Calculated properties

r2SCAN+rVV10 gives the reaction CH3* + H* → CH4(g) (recombinative desorption) at two bonded surface atoms (B-CH3 and N-H) on otherwise clean GaN(10-10) (1.32 nm² cell) a QTAIM (Bader) charge of the reacting B atom at the transition state of 2.20 e, a QTAIM (Bader) charge of the reacting N atom at the transition state of -1.83 e, a QTAIM (Bader) charge of the reacting H atom at the transition state of 0.32 e and a QTAIM (Bader) charge of the reacting C atom at the transition state of -0.49 e.
CCSD(T)//ωB97X-D3(BJ) predicts that the gas-phase oxidative addition Pt(CH3)2(CO)2 + Si2H6 → Pt(SiH3)2(CH3)2(CO)2 (remark: the same calculation in ωB97M-V missed its lab check on activation energies; its basis overbinds saddles with such heavy atoms, so the barrier is probably too low) has an activation enthalpy ΔH‡ at 298 K for the singlet pathway from isolated reactants of 86.5 kJ mol⁻¹.
PBEsol predicts that the band of the symmetric Cu-N stretch of N bonded to two C and two Cu (mixed with the motion of the slab's own bonds; one mode per cell) at the reacting site after the step SiMe3(NMe2) → SiMe3* + NMe2* on clean Cu(100) surface (cell area 1.0 nm²) (remark: not checked against measurements; the product may have lower forms) has an infrared intensity I_⊥ (per cell, field perpendicular to the surface plane) of 1.0 km/mol.
r2SCAN on HSE06 geometries predicts that Y on Al's site next to Y on Al's site in α-Al2O3 (R-3c) (charge -1, spin 1/2, about C1 symmetry, nucleus: O with 3 Al at 1.79 to 1.97 Å and 1 Y at 2.11 Å, 3.25 Å from the atom with the most spin) (remark: the sign means little, as η is near 1) has a ¹⁷O C_Q of -3.06 MHz.
HSE06 gives the Co interstitial in wurtzite AlN (P6₃mc) (q = -1) (remark: from a small supercell, whose images affect the defect strongly) a smallest eigenvalue of the on-site force-constant matrix of Co of 16.4 eV/Å², a middle eigenvalue of the on-site force-constant matrix of Co of 18.3 eV/Å² and an on-site force constant of Co along the stiffest direction of 18.3 eV/Å².
binary-encounter-Bethe (BEB) theory on G0W0 levels//ωB97X-D3(BJ) gives gaseous SiHCl2Br (name: bromodichlorosilane) (remark: not checked against measurements) a position of the maximum in the electron ionisation cross-section of 66 eV.
HSE06-D3(BJ)//r2SCAN+rVV10 predicts that the reaction Hf(OH)4* → Hf vacancy + Hf(OH)4(g) at a top Hf atom (originally bonded to 4 O and 3 Cl) on chlorinated m-HfO₂(1̄11) with 9.2 Cl/nm² (1.31 nm² surface cell) (remark: not checked against measurements; a state may be metastable; includes the strain of a crowded layer; may include a rearrangement of the surface) has an E_des(etch product) of 4.28 eV.
PBEsol predicts that the band of the symmetric Co-Cl stretch of Cl bonded to three Co (mixed with the motion of the slab's own bonds; one mode per cell) at the reacting site after the step MoO2Cl2 → MoO2Cl* + Cl* on bare Co(0001) (0.8 nm² cell) (remark: not checked against measurements; the product may have lower forms) has an infrared intensity I_⊥ (per cell, field perpendicular to the surface plane) of 0.6 km/mol.
ωB97M-V//ωB97X-D3(BJ) gives isolated SbH₂(NiPr₂)⁺ dissociating to SbH₂ and NiPr₂⁺ in a rearranged form (remark: not checked against measurements; the ion is at best metastable) a dissociation energy at 0 K of -0.66 eV.
r²SCAN predicts that an In atom (bonded to 5 O; to 4 O without the defect; 3.17 Å from the defect) at interstitial H (charge -1; as H on metal; nearest metals Ga at 1.7 Å, Zn at 1.8 Å, Ga at 2.7 Å, Ga at 3.1 Å and In at 3.2 Å) in amorphous oxide with a metal composition of In:Ga:Zn = 2:3:1 (remark: such values missed their lab check, which had only other elements; a learned potential made the glass; usually not the lowest form at this charge) has a ¹¹⁵In NQCC (C_Q) of -338 MHz and a quadrupole asymmetry parameter η of 0.19.
transition-state theory on r2SCAN+rVV10 gives the reaction N-TiI3* + NH3 → N-TiI2(NH2)* + HI (co-reactant's ligand exchange; following N-H* + TiI4 → N-TiI3* + HI; the grafted Ti is bonded to one N and two NH of the surface) on TiN(111), with a full layer of NH in the places of the next N (0.93 nm² surface cell) (remark: this method missed its lab check on barriers; a higher saddle may lie on the way; the products lie above the transition state; the reference surface isn't in its lowest form) a lg(r/s⁻¹) per free surface site, gas → TS, 1 Torr, 100 °C of -10.3, a lg(r/s⁻¹) per free surface site, gas → TS, 1 Torr, 200 °C of -7.6, a lg(r/s⁻¹) per free surface site, gas → TS, 1 Torr, 300 °C of -5.8, a lg(r/s⁻¹) per free surface site, gas → TS, 1 Torr, 400 °C of -4.4, a base-10 logarithm of the rate constant (s⁻¹) at 100 °C, with the adsorbed state as the initial state of -9.9 and a base-10 logarithm of the rate constant (s⁻¹) at 200 °C, with the adsorbed state as the initial state of -5.2.
TASK on r2SCAN+rVV10 geometries gives HfS₂:Nb (space group P-3m1) with Nb substituting 2.08% of Hf, [Nb_Hf] = 3.1×10²⁰ cm⁻³ (bulk layered crystal, periodic array of neutral dopants, at the undoped r2SCAN+rVV10 lattice, site symmetry 2/m, no spin-orbit coupling) (remark: not checked against measurements; another form is close in energy, and other methods may prefer it) a doped-to-undoped conduction band velocity ratio at the filling level for one electron per dopant, corrected for supercell band folding of 0.98, a conduction-band spectral weight after unfolding, at the energy one electron per impurity atom would reach of 89 %, a contribution of niobium orbitals to the conduction band at the hypothetical Fermi surface for one electron per dopant of 4.2 % and a site-projected conduction-band weight (replaced atom, before doping, at the level reached with one electron per dopant) of 1.7 %.
harmonic transition-state theory on RPBE//rev-vdW-DF2 gives the reaction RuCp2* → Ru(Cp)* + (Cp)* on Al-terminated RuAl(100) precovered with 6.2 CH3 per nm² (surface cell area 1.61 nm²) (remark: the saddle has no imaginary mode on a rigid slab; a lower path may have been missed; DFT didn't follow the whole path; may be too fast, as any rise to the separated fragments isn't counted) a log10(reaction probability per collision from the gas) at 300 °C, site blocking by the layer ignored of -35.6.
PBEsol gives the band of the bend of CH bonded to two C and Hf (mixed with the C-C stretch of CH bonded to two C and Hf; the 2nd highest in wavenumber of 4 such; 6 modes per cell) at the reacting site after the step O-H* + Hf(MeCp)2Me(OMe) → O-Hf(MeCp)2Me* + MeOH on (101) surface of α-cristobalite SiO₂ with 4.9 Q³ silanols/nm² (cell area 1.6 nm²) (remark: such values missed their lab check in r2SCAN+rVV10; the product may have lower forms) an intensity-weighted band centre (harmonic) of 1038 1/cm.
HSE06-D3(BJ)//r2SCAN+rVV10 gives the etch step I(g) → I (on its neighbour Ge), with the surface's Ge-Ge (the named bond) parted, and Ge-H formed (the first reaction of I• near the Ge-Ge dimer bond of (*Ge)2(*GeH)GeI) on Ge(100)-(2×1) slab fully H-capped at the dimers, one H per dimer atom (1.28 nm² surface cell) (remark: this method missed its lab check on barriers; a barrierless path may exist; another bond may react more easily; semilocal DFT tends to lower or remove radicals' barriers; without the halogen atom's spin-orbit coupling) a transition-state energy relative to the separated reactants of -0.79 eV.
r²SCAN predicts that the complex formed by substitutional B on the Si site and substitutional Ti on the Hf site in HfSiO₄ (I4₁/amd) (q = -1) has an average partial charge from Bader analysis of 2 oxygen atoms 1.2 Å away from the defect center of -1.33 e, an average partial charge from Bader analysis of 2 oxygen atoms 2.4 Å away from the defect center of -1.45 e, an average partial charge from Bader analysis of 2 oxygen atoms 2.6 Å away from the defect center of -1.43 e, an average partial charge from Bader analysis of 2 oxygen atoms 2.8 Å away from the defect center of -1.45 e, an average partial charge from Bader analysis of 2 oxygen atoms 3.9 Å away from the defect center of -1.48 e and a net atomic charge from Bader analysis for one Hf atom 4.2 Å from the center of the defect of 2.73 e.